When Sr2(NO3)(OH)3 (P-62m) is calculated with r2SCAN+rVV10, the density is 3.64 g/cm³, the energy above competing phases is -28 meV/atom and the cohesive energy is 4.48 eV/atom.
When BaGdCuTe3 (Cmcm) is calculated with DFT-HSE06, the calculated band gap is 1.20 eV.
We ran DFT-r2SCAN on the (103) ZrFe5Si3 surface (P4/mmm) and found that its surface energy is 2.27 J/m2.
We ran r2SCAN+rVV10 on Hg3In2Se6 (R3) and found that its formation energy is -0.44 eV/atom.
When PuNi3-type YNi3 is calculated with DFT-r2SCAN, the bulk modulus is 144 GPa.
When Fe2AuGaTe4 (I-42m) is calculated with r2SCAN+rVV10, the largest atomic moment is 3.23 μB, the magnetisation is 0.00 T and the lead of parallel spins over the best other order is -171 meV per magnetic atom.
When Mg7SiN6 (Ibam) is calculated with DFT-r2SCAN, the formation energy is -0.97 eV/atom.
We ran DFT-r2SCAN on Mn4Co5Ga (P4/mmm) and found that its shear modulus is 111 GPa and its Young's modulus is 279 GPa.
When Ti3O3N2 (Cmcm) is calculated with DFT-HSE06, the net magnetic moment is 0.00 μB/atom.
When Nb4FeP (P4/nbm) (double counting: fixed, bands: pbesol, kelvin: 600) is calculated with PBEsol+DMFT at 600 K with a fixed double counting, paramagnetic, the paramagnet's gap by DMFT is 0.0 eV, the mass enhancement by DMFT is 1.19, the electronic heat capacity coefficient γ by DMFT, per formula unit is 10.9 mJ/(mol K²), the paramagnet's largest lasting local moment along one axis by DMFT is 0.27 μB and the largest instantaneous local moment along one axis by DMFT is 1.82 μB.
We ran DFT-r2SCAN on the (111) Fe13Ga3 surface (Amm2) and found that its surface energy is 2.13 J/m2.
We ran r2SCAN+U on Li5Ni5Sn2O12 (C2) and found that its bulk modulus is 142 GPa.